Computed values

dissociation of adsorbed BHBr2 into adsorbed BHBr and Br on Mo(110) by harmonic transition-state theory on r²SCAN+rVV10//rev-vdW-DF2 (remark: the same calculation in rev-vdW-DF2 missed its lab check on barriers; the saddle is mainly another motion than the bond's breaking) → log10 of the forward rate constant in s⁻¹ at 200 °C 12.2, log10 of the forward rate constant in s⁻¹ at 300 °C 12.2, log10 of the forward rate constant in s⁻¹ at 400 °C 12.2, log10 of the reverse reaction rate per site in s⁻¹ at unit coverages and 300 °C 0.7, log10 of the reactive sticking coefficient at 300 °C 0.0